Calculated properties

Task: estimate the PET-OMat-S (machine-learned potential) result for FeMnNb (space group Imma) (under uniaxial strain of +2% in the [100] direction, other dimensions fixed).
Answer: energy relative to the unstrained cell 3.075 meV/atom and uniaxial stress, positive in tension 3.543 GPa

Q: What does SevenNet-0 (machine-learned potential) give for PuSb (space group Fm-3m) (+0.75% biaxial strain in the (001) plane)?
A: The energy relative to the unstrained cell is 1.410 meV/atom and the mean in-plane stress, positive in tension is 0.968 GPa.

Task: estimate the PET-MAD-S 1.6 (machine-learned potential) result for ζ′-Au$_{5}$Sn (-3% (11$\bar{2}$0) biaxial strain).
Answer: energy relative to the unstrained cell 8.385 meV/atom and mean in-plane stress, positive in tension -2.255 GPa

Task: estimate the PET-MAD-S 1.6 (machine-learned potential) result for kyanite (Al$_{2}$O$_{5}$Si) (+2% (001) biaxial strain) (remark: doubtful: a label or description may not fit the structure that was computed).
Answer: energy relative to the unstrained cell 8.204 meV/atom and mean in-plane stress, positive in tension 6.873 GPa

Task: estimate the PET-OMat-S (machine-learned potential) result for Tl6WO12 (space group R-3) (+6.75% shear strain between [11-20] and [0001]).
Answer: energy relative to the unstrained cell 8.218 meV/atom and shear stress 2.745 GPa

Q: What does MACE-MPA-0 (machine-learned potential) give for anatase (O$_{2}$Ti) ([001], [100] shear strain component = +3.38%)?
A: The energy relative to the unstrained cell is 2.215 meV/atom and the shear stress is 1.768 GPa.

Q: What does r2SCAN give for Mn4Co8ZnIn3 (space group Pm-3m) (+1% biaxial strain in the (110) plane) (remark: doubtful)?
A: The energy relative to the unstrained cell is 2.085 meV/atom and the mean in-plane stress, positive in tension is 2.468 GPa.

Q: What does PET-MAD-S 1.6 (machine-learned potential) give for PdSn$_{4}$ (space group Ccce) (uniaxial [100] strain of +3%)?
A: The energy relative to the unstrained cell is 3.758 meV/atom and the uniaxial stress, positive in tension is 1.681 GPa.

Task: estimate the MACE-MPA-0 (machine-learned potential) result for MgHf2Pt4Zn (space group R-3m) (+2.4% uniaxial strain along [0001], other dimensions held).
Answer: energy relative to the unstrained cell 6.472 meV/atom and uniaxial stress, positive in tension 4.712 GPa

Task: estimate the LDA result for Cr$_{2}$FeGaN (space group P4/mmm) (-1.2% (001) biaxial strain).
Answer: energy relative to the unstrained cell 5.750 meV/atom and mean in-plane stress, positive in tension -7.633 GPa

Q: What does GFN1-xTB (tight binding) give for InGaAs2 (space group P3m1) (+2.4% biaxial strain in the (10-10) plane, other dimensions held)?
A: The energy relative to the unstrained cell is 11.76 meV/atom and the mean in-plane stress, positive in tension is 2.938 GPa.

Q: What does rigid-ion Morse (force field) give for GeMg$_{4}$O$_{8}$Si (space group F$\bar{4}$3m) (+1.5% (001) biaxial strain)?
A: The energy relative to the unstrained cell is 3.761 meV/atom and the mean in-plane stress, positive in tension is 3.882 GPa.

Q: What does WC give for F$_{6}$In$_{2}$Ti (space group P$\bar{3}$m1) (uniaxial [1$\bar{1}$00] strain of +1.6%)?
A: The energy relative to the unstrained cell is 0.142 meV/atom and the uniaxial stress, positive in tension is 0.219 GPa.

Task: estimate the PET-OMat-S (machine-learned potential) result for Hg$_{2}$P$_{4}$Sr$_{3}$ (space group C2/m) (+2% (010) biaxial strain).
Answer: energy relative to the unstrained cell 5.216 meV/atom and mean in-plane stress, positive in tension 1.589 GPa

Task: estimate the PET-MAD-S 1.6 (machine-learned potential) result for PdSi$_{2}$Zr$_{2}$ (space group Immm) (uniaxial [010] strain of +3%).
Answer: energy relative to the unstrained cell 7.932 meV/atom and uniaxial stress, positive in tension 5.001 GPa

Task: estimate the PBEsol result for Pd$_{6}$ScTi (space group P4/mmm) (under biaxial strain of +2% in the (001) plane, other dimensions fixed).
Answer: energy relative to the unstrained cell 13.74 meV/atom and mean in-plane stress, positive in tension 7.184 GPa

Q: What does LDA give for Co$_{2}$HfIn$_{2}$Ir$_{2}$Zr (space group P$\bar{4}$m2) (-0.8% (001) biaxial strain) (remark: doubtful)?
A: The energy relative to the unstrained cell is 0.308 meV/atom.

Task: estimate the PBEsol result for Al$_{3}$Ca$_{2}$MgNi$_{4}$ (space group P$\bar{4}$m2) (uniaxial [001] strain of -0.8%).
Answer: energy relative to the unstrained cell 0.136 meV/atom and uniaxial stress, positive in tension -0.466 GPa

Task: estimate the CHGNet 0.3.0 (machine-learned potential) result for MnP-type AsMo (+2% (001) biaxial strain).
Answer: energy relative to the unstrained cell 3.550 meV/atom and mean in-plane stress, positive in tension 1.546 GPa

Q: What does EAM (force field) give for AgAu$_{3}$Pd$_{20}$ (space group I4/mmm) (uniaxial [110] strain of +0.8%)?
A: The energy relative to the unstrained cell is 0.217 meV/atom and the uniaxial stress, positive in tension is 0.580 GPa.

Task: estimate the MACE-MPA-0+D3(BJ) (machine-learned potential) result for S$_{3}$Se$_{2}$Zn$_{5}$ (space group R3m) (uniaxial [0001] strain of -0.75%).
Answer: energy relative to the unstrained cell 0.412 meV/atom and uniaxial stress, positive in tension -0.850 GPa

Q: What does PET-OMat-S (machine-learned potential) give for Mo$_{2}$NiW$_{2}$ (space group P1) (-0.75% (001) biaxial strain)?
A: The energy relative to the unstrained cell is 1.122 meV/atom and the mean in-plane stress, positive in tension is -1.624 GPa.

Q: What does SevenNet-l3i5 (machine-learned potential) give for α-P$_{2}$W ([010], [100] shear strain component = +1.12%)?
A: The energy relative to the unstrained cell is 0.335 meV/atom and the shear stress is 0.628 GPa.

Q: What does MACE-MPA-0 (machine-learned potential) give for Pb4SnS3Se2 (space group I4/mmm) (+1.2% biaxial strain in the (110) plane)?
A: The energy relative to the unstrained cell is 2.788 meV/atom and the mean in-plane stress, positive in tension is 1.274 GPa.